Calculated properties

formula; system; method; Bader charge on the adsorbate (net, positive for electron loss) [e]; adsorption-induced change in vacuum level, ΔE_vac [eV]
SiMe3(OEt) adsorbed on hydroxylated monoclinic HfO2(-111), with 2.3 terminal OH and 2.3 bridging OH per nm²; coverage 0.76 per nm², intact; r²SCAN+rVV10; 0.03; -0.65